First-principles data

compound & symmetry & method & magnetization M [μB/atom] \\
\hline
Al3BO6 & P21 & r2SCAN & 0.00 \\
PbThV2O8 & I-4 & r2SCAN & 0.00 \\